DFT results

monoclinic hafnium(IV) oxide (P2$_1$/c), lanthanum on the hafnium site ($\mathrm{La_{Hf}}$), total magnetic moment 3 μB for q = +2 and 2 μB for q = +1
functional: HISS
remark: the same atoms are lower as another defect
mass-weighted displacement ΔQ between the charge states (+2/+1): 3.66 amu^½ Å
largest displacement of an atom between the charge states (+2/+1): 0.16 Å

C(CHCH$_3$)CHCHCHCH ring adsorbed on Rh(211)
functional: detailed balance with unit sticking on optB88-vdW//rev-vdW-DF2
remark: the same calculation in rev-vdW-DF2 missed its lab check on binding energies
log10 of the desorption rate constant in s⁻¹ (200 °C): -18.7
log10 of the desorption rate constant in s⁻¹ (300 °C): -12.2
log10 of the desorption rate constant in s⁻¹ (400 °C): -7.6

O$_2$ on Si-terminated NbSi$_2$(10-12)
functional: detailed balance with unit sticking on RPBE//rev-vdW-DF2
remark: the same calculation in rev-vdW-DF2 missed its lab check on binding energies; some starts fell apart, so it may be short-lived
log10 of the desorption rate constant in s⁻¹ (200 °C): -4.2
log10 of the desorption rate constant in s⁻¹ (300 °C): -0.6
log10 of the desorption rate constant in s⁻¹ (400 °C): 1.9

gas-phase reaction La(NEtMe)3 → La(NEtMe)2 + NEtMe
functional: ωB97M(2)//PBE0-D3(BJ)
remark: not checked against measurements
bond dissociation enthalpy at 298 K: 328.8 kJ/mol

InGaZnO$_4$ (amorphous, low density, 5.53 g/cm³), O atom (bonded to 1 Ga and 2 Zn; 3.84 Å from the defect) at an O vacancy holding two H (charge +2; as one H on metal and a hydroxyl; the missing O was bonded to 2 In and 1 Zn; nearest metals In at 2.1 Å, In at 2.1 Å, Zn at 2.6 Å, Zn at 3.6 Å and Zn at 3.6 Å)
functional: DFT (r2SCAN)
remark: not checked against measurements; a learned potential made the glass; without the cell's charged background, about 0.2 eV higher per unit of positive charge; with the core hole its sign may differ
initial-state O 1s binding-energy shift (relative to its element's mean in the defect-free film): -0.03 eV
initial-state O 1s binding-energy shift (relative to the same atom without the defect): 0.15 eV

gaseous RuS2, name: ruthenium disulfide
functional: ωB97M-V without VV10//ωB97X-D3(BJ)
remark: not checked against measurements; a ground state's spin is unsure
mean static electronic polarizability: 13.3 Å³

hafnium(IV) silicate (I4$_1$/amd), vacant hafnium site ($\mathrm{Va_{Hf}}$), total magnetic moment 0 μB for q = -2 and 1 μB for q = -3
functional: DD-r²SCAN + one-dimensional multiphonon theory with HSE06 coupling
remark: a lower electronic state was found; one charge is never the lowest (negative U); one vibration describes it poorly; near or past the s-wave limit, so it only shows fast capture; such values missed their lab check badly, and real capture can be far faster
direct multiphonon capture cross-section at 300 K (hole capture at charge -3): 2.4e-12 cm²

α-aluminum(III) oxide, vacant aluminum site ($\mathrm{Va_{Al}}$), charge -1, spin 1, about C1 symmetry, nucleus: Al with 6 O at 1.82 to 1.97 Å, 1.93 Å from the atom with the most spin
functional: PBEsol on HSE06 geometries
remark: the isotropic part lacks core polarization
isotropic ²⁷Al hyperfine coupling a: -8.56 MHz
axial ²⁷Al hyperfine coupling b (A∥ = a + 2b): 0.45 MHz

gas-phase reaction Ni(dmamp)2 + H2O → Ni(OH)(dmamp) + Hdmamp, dmamp: 1-dimethylamino-2-methyl-2-propoxo
functional: ωB97M(2)//PBE0-D3(BJ)
remark: not checked against measurements; the saddle lies below the separated products; far from the other functionals; a ground state's spin is unsure; the products need a change of spin; the barrier from the reactants' complex may be much higher
activation enthalpy at 298 K (one step, from separated reactants): 75.0 kJ/mol

α-gallium mononitride, tantalum on the gallium site ($\mathrm{Ta_{Ga}}$)
functional: DFT (r2SCAN)
remark: the spin is unsure
unpaired electrons (charge +2): 0.0
unpaired electrons (charge +1): 1

reaction RhHCl$_2$(g) + e⁻ → RhHCl(g) + Cl⁻(g)
functional: CCSD(T)//ωB97X-D3(BJ)
remark: not checked against measurements; a ground state's spin is unsure
thermochemical threshold energy at 0 K: -0.56 eV

intermediate in the aqueous cleavage of the Ge-O bond of Ge(OH)3-OSiH3 (a cluster model of SiGe's oxide) by NH2OH (by its O), 3 further explicit waters, etchant at 1 mol/L, associative path; at this point: adduct
functional: ωB97M-V/SMD//B3LYP-D4
Ge-O Wiberg bond order (bond to the leaving group): 0.56
intrinsic atomic orbital charge on the central Ge: 1.71 e
intrinsic atomic orbital charge on the leaving O: -0.99 e

B19 MoIr (Pmma), r2SCAN structure, axes b < a < c
functional: r²SCAN with spin–orbit coupling + Boltzmann transport with a constant mean free path
remark: the same calculation in r2SCAN missed its lab check
ordinary weak-field Hall coefficient at 295 K (negative if electron-like) (field along a): 1.80 ×10⁻¹⁰ m³/C
ordinary weak-field Hall coefficient at 295 K (negative if electron-like) (field along b): 1.77 ×10⁻¹⁰ m³/C
ordinary weak-field Hall coefficient at 295 K (negative if electron-like) (field along c): 0.416 ×10⁻¹⁰ m³/C
ordinary weak-field Hall coefficient at 295 K (negative if electron-like) (averaged over directions): 1.33 ×10⁻¹⁰ m³/C

Sr-In compound SrIn (Fdd2), relaxed using the r2SCAN functional, c the shortest axis and b the longest
functional: HSE06 + Boltzmann transport with a constant mean free path
remark: not checked against measurements; its Fermi surface is small, so slight doping could change this greatly
transverse orbital magnetoresistance Δρ/ρ (averaged over three axes, with field times mean free path at 100 T nm): 4.2 %
transverse orbital magnetoresistance Δρ/ρ (averaged over three axes, with field times mean free path at 1000 T nm): 150 %
longitudinal orbital magnetoresistance Δρ/ρ (averaged over three axes, with field times mean free path at 100 T nm): 1.4 %
longitudinal orbital magnetoresistance Δρ/ρ (averaged over three axes, with field times mean free path at 1000 T nm): 24 %

polar orthorhombic ZrO$_2$ (space group Pca2_1) with 3.12% of the cations replaced by Al and 3.12% by Ta, unstressed, one Zr$_{30}$AlTaO$_{64}$ SQS, uniform polarization inversion, SA-type oxygen displacement across the cation planes, Pbcm structure on the path
functional: r²SCAN+rVV10
mean travel of the anions relative to the cations: 0.728 Å
effective charge of an anion over its travel: -2.02 e

gas-phase dissociative ionization e⁻ + ZnMe(O2CH) → ZnMe + O2CH⁺ (rearranged) + 2 e⁻
functional: PBE0-D3(BJ)//ωB97X-D3(BJ)
remark: not checked against measurements
thermochemical threshold energy at 0 K: 12.07 eV

bare Ru(0001), reaction HfCp(NMe2)3 → Hf(C5H5)(NMe2)2* + NMe2* (HfCp(NMe2)3 = (cyclopentadienyl)tris(dimethylamido)hafnium) at a full inhibitor layer of 1-hexyne (bound by BuCCH → C6H9* + ½ H2; 6.3 per nm²), 1.57 nm² cell
functional: optB88-vdW//r²SCAN+rVV10
remark: not checked against measurements; a surface atom is drawn up, over an unknown barrier; from a constrained structure, not a true saddle
transition-state energy (relative to the separated reactants): 8.59 eV
activation barrier (from the adsorbed state): 9.39 eV
shift of the transition-state energy by the inhibitor (inhibited less uninhibited surface, each at its best site): 10.29 eV

pair of neutral Si and K atoms in vacuum, lowest-energy electronic state found
functional: scalar-relativistic r²SCAN
highest occupied orbital energy (1 Å apart): -2.61 eV
highest occupied orbital energy (1.1 Å apart): -2.68 eV
highest occupied orbital energy (1.2 Å apart): -2.78 eV
highest occupied orbital energy (1.3 Å apart): -2.87 eV
highest occupied orbital energy (1.4 Å apart): -2.93 eV
highest occupied orbital energy (1.5 Å apart): -2.95 eV

surface reaction NH$_2$NH_ads → NHNH_ads + H_ads on single-crystal W(110)
functional: rev-vdW-DF2
remark: this method missed its lab check
activation barrier from the adsorbed reactant: 1.02 eV

titanium trialuminide (I4/mmm), boron trapped by the aluminum vacancy, symmetry-distinct Al site of lowest energy, 4 B–Ti and 8 B–Al contacts
functional: DFT (r2SCAN)
remark: not checked against measurements
binding energy of interstitial B to the vacancy (positive if they attract, without zero-point energy): 1.76 eV
binding energy of interstitial B to the vacancy (positive if they attract, with zero-point energy): 1.80 eV

paratellurite (tellurium(IV) oxide), hydrogen at an interstitial site ($\mathrm{H_{i}}$), Δμ$_i$ = 0 for all elements, relative to the elemental phases
functional: hybrid DFT (HSE06)
remark: not checked against measurements
formation energy with Fermi level in mid gap: -0.21 eV
most stable charge with Fermi level in mid gap: 1 e
formation energy with Fermi level at valence band top (charge +1): -2.32 eV
formation energy with Fermi level at valence band top (charge -1): 3.58 eV

fcc Cu(100) with a flat, clean surface, 102 Å² surface cell
functional: LAK + Boltzmann transport
remark: the same calculation in r2SCAN missed its lab check
diffuseness 1 - p of electron scattering (share of drift momentum lost, 0 if specular): 0.007
added resistivity times thickness per surface of a thick film: 0.08 μΩ cm nm
diffuseness 1 - p of electron scattering (share of drift momentum lost, 0 if specular) (before relaxation): 0.005
added resistivity times thickness per surface of a thick film (if it were fully diffuse): 11.40 μΩ cm nm

amorphous InZnO_x (In/Zn = 1/1), O atom (bonded to 2 In and 2 Zn at 1.97 to 2.22 Å), quenched sample no. 2, free of defects
functional: HSE06 on r²SCAN geometries
remark: such values missed their lab check; a learned potential made the glass
quadrupole coupling C_Q of ¹⁷O: -1.68 MHz

Ru(0001)/TiN(111)/Ru(0001) junction with an 11-atomic-plane, N-terminated rock-salt TiN spacer between hcp Ru electrodes, bottom/middle/top, surface cell ratio 9:7:9, ε$_{max}$ = 1.6%, in-plane rotation of close-packed rows between adjacent crystals 19° (lower interface), 19° (upper interface)
functional: DFT (r2SCAN)
remark: an idealized interface
interlayer spacing (between the lower Ru and the TiN): 1.77 Å
shortest Ru-N distance (between the lower Ru and the TiN): 2.00 Å
shortest Ru-Ti distance (between the lower Ru and the TiN): 2.83 Å

α-quartz silicon(IV) oxide, lithium at an interstitial site ($\mathrm{Li_{i}}$), total magnetic moment 1 μB for q = 0 and 0 μB for q = -1
functional: hybrid DFT (HSE06)
remark: one charge is never the lowest (negative U)
mass-weighted displacement ΔQ between the charge states (0/-1): 11.49 amu^½ Å
largest displacement of an atom between the charge states (0/-1): 1.48 Å

pair of neutral Lu and W atoms in vacuum, lowest-energy electronic state found
functional: scalar-relativistic r²SCAN
energy of the next electron configuration found above the lowest (1.5 Å apart): 0.93 eV
energy of the next electron configuration found above the lowest (1.6 Å apart): 0.28 eV
energy of the next electron configuration found above the lowest (1.8 Å apart): 0.57 eV
energy of the next electron configuration found above the lowest (2 Å apart): 0.72 eV
energy of the next electron configuration found above the lowest (2.2 Å apart): 0.27 eV

gas-phase reaction ZrCl4(OMe2) → ZrCl4 + Me2O
functional: ωB97M(2)//PBE0-D3(BJ)
remark: not checked against measurements
bond dissociation enthalpy at 298 K: 74.3 kJ/mol

diarsenic triselenide (C2/m), phosphorus on the selenium site ($\mathrm{P_{Se}}$), Wyckoff position 4i, 3-fold coordinated by As at 2.64 Å on average, Δμ$_i$ = 0 for all elements (elemental references)
functional: rev-vdW-DF2 with HSE06 band edges
remark: not checked against measurements
formation energy with Fermi level in mid gap: 0.87 eV
most stable charge with Fermi level in mid gap: -1 e

gaseous LuCl2, name: lutetium dichloride
functional: ωB97X-D3(BJ)
Lu-Cl distance (center to ligand): 2.384 Å
Cl-Lu-Cl angle: 130 degrees

Al in place of one Ru atom 4.2 Å below the Ru/Si-terminated CsCl-type RuSi(110) surface
functional: rev-vdW-DF2
height of Al above the clean surface's top atoms: -4.16 Å
displacement of Al from the lattice site: 0.08 Å
distance from Al to the nearest Si: 2.60 Å
distance from Al to the nearest Ru: 2.74 Å
Bader charge of Al: 1.88 e
largest displacement of a host atom: 0.13 Å

Ni(CO)$_2$ on Al/Ni-terminated NiAl(110) with 5.3 preadsorbed Al(CH$_3$) per nm², A = 0.94 nm²
functional: rev-vdW-DF2
shortest bond from adsorbate Ni to surface Al: 2.46 Å
shortest bond from adsorbate Ni to surface Ni: 2.51 Å
shortest bond from adsorbate C to surface Ni: 1.86 Å
longest Ni-C bond length within the adsorbate: 1.97 Å
longest C-O bond length within the adsorbate: 1.18 Å

H-saturated Si(100)-2×1 (two H per dimer, one on each Si), band of the Si-H stretch of SiH bonded to three Si (one mode per cell) at the reacting site before the step Si-H* + AlMe3 → Si-AlMe2* + CH4, simulation cell of 1.2 nm²
functional: r²SCAN+rVV10
mean length of the stretching bonds: 1.493 Å
Cartesian force constant between the bond's two atoms (along the bond): 16.1 eV/Å²